## hexagonal niobium diboride
r²SCAN results
average DOS within approximately ±0.2 eV of the Fermi level: 0.339 states/eV per atom
average Fermi velocity: 8.417 10⁵ m/s

## Ti-W-Al compound Ti$_3$WAl$_4$ (space group No. 12)
r²SCAN results
average DOS within approximately ±0.2 eV of the Fermi level: 0.656 states/eV per atom

## Ru7Al (space group Fm-3m)
HSE06 results
remark: doubtful
average DOS within approximately ±0.2 eV of the Fermi level: 1.020 states/eV per atom

## Ca-Co-Pt compound Ca$_2$Co$_3$Pt (space group No. 166)
LDA results
average DOS within approximately ±0.2 eV of the Fermi level: 1.175 states/eV per atom
DOS spin polarization near E$_F$: -50.93 %
largest single-site spin moment (m$_{max}$): 0.819 Bohr magnetons